First-principles data

rev-vdW-DF2 with HSE06 band edges gives Cr on Cd's site in wurtzite CdS [P63mc] (with the pure elements as reservoirs) (remark: not checked against measurements) a formation energy with Fermi level in mid gap of 0.81 eV and a most stable charge with Fermi level in mid gap of 1 e. rev-vdW-DF2 with HSE06 band edges gives Br substituting for O (Br_O) in inverse spinel zinc orthostannate [P4122] (Wyckoff site 8d, coordinated by 3 Zn and 1 Sn at an average distance of 2.04 Å, chemical potentials fixed at their pure-element values) (remark: not converged with the cell's size; not checked against measurements) a formation energy with Fermi level in mid gap of 2.37 eV and a most stable charge with Fermi level in mid gap of 1 e. r2SCAN+rVV10 with HSE06 band edges predicts that C substituting for Cd (C_Cd) in wurtzite cadmium selenide [P63mc] (μi = μi(pure element) for every species) (remark: not checked against measurements) has a formation energy with Fermi level in mid gap of 6.23 eV and a most stable charge with Fermi level in mid gap of 2 e. rev-vdW-DF2 with HSE06 band edges predicts that W substituting for Ti (W_Ti) in tetragonal PTO [P4mm] (μi = μi(pure element) for every species) (remark: not checked against measurements) has a formation energy with Fermi level in mid gap of 2.67 eV and a most stable charge with Fermi level in mid gap of 2 e. HSE06 predicts that P on Sb's site in AlSb [F-43m] (with the pure elements as reservoirs) (remark: not checked against measurements) has a formation energy with Fermi level in mid gap of -0.50 eV, a most stable charge with Fermi level in mid gap of 0.00 e and a formation energy with Fermi level at valence band top (charge 0) of -0.50 eV. HSE06 gives As substituting for Hf (As_Hf) in hafnon (hafnium orthosilicate) (μi = μi(pure element) for every species) (remark: a hybrid suits this metal reservoir poorly; not checked against measurements) a formation energy with Fermi level in mid gap of 9.55 eV, a most stable charge with Fermi level in mid gap of -1 e, a formation energy with Fermi level at valence band top (charge +1) of 9.25 eV, a formation energy with Fermi level at valence band top (charge 0) of 11.18 eV, a formation energy with Fermi level at valence band top (charge -1) of 13.16 eV and a formation energy with Fermi level at valence band top (charge -2) of 19.39 eV. r2SCAN with HSE06 band edges predicts that Sr substituting for Ti (Sr_Ti) in anatase (titania) (μi = μi(pure element) for every species) (remark: not converged with the cell's size; not checked against measurements) has a formation energy with Fermi level in mid gap of 6.39 eV and a most stable charge with Fermi level in mid gap of -2 e. rev-vdW-DF2 with HSE06 band edges predicts that B substituting for S (B_S) in Ge4Se3S [P-1] (ordered alloy, chemical potentials referenced to the elemental phases) (remark: not checked against measurements) has a formation energy with Fermi level in mid gap of 3.36 eV and a most stable charge with Fermi level in mid gap of -1 e. HSE06 gives Cd substituting for Ta (Cd_Ta) in B-tantala (μi = μi(pure element) for every species) (remark: a hybrid suits this metal reservoir poorly; not checked against measurements) a formation energy with Fermi level in mid gap of 9.10 eV, a most stable charge with Fermi level in mid gap of -3 e, a formation energy with Fermi level at valence band top (charge +3) of 8.03 eV, a formation energy with Fermi level at valence band top (charge +2) of 8.90 eV, a formation energy with Fermi level at valence band top (charge +1) of 9.89 eV and a formation energy with Fermi level at valence band top (charge -3) of 16.24 eV. r2SCAN with HSE06 band edges gives Si at an interstitial site (Si_i) in Ta3N5 (tantalum(V) nitride) [Cmcm] (μi = μi(pure element) for every species) (remark: a lower state may be missing; not checked against measurements) a formation energy with Fermi level in mid gap of -1.50 eV and a most stable charge with Fermi level in mid gap of 4 e. rev-vdW-DF2 with HSE06 band edges gives interstitial Cl in 3C-SiC [F-43m] (with the pure elements as reservoirs) (remark: a lower state may be missing; not checked against measurements) a formation energy with Fermi level in mid gap of 7.80 eV and a most stable charge with Fermi level in mid gap of 1 e. rev-vdW-DF2 with HSE06 band edges predicts that Sb substituting for As (Sb_As) in monoclinic arsenic tritelluride (Wyckoff position 4i, 3-fold coordinated by Te at 2.67 Å on average, Δμi = 0 for all elements (elemental references)) (remark: not checked against measurements) has a formation energy with Fermi level in mid gap of -0.23 eV and a most stable charge with Fermi level in mid gap of 0.00 e.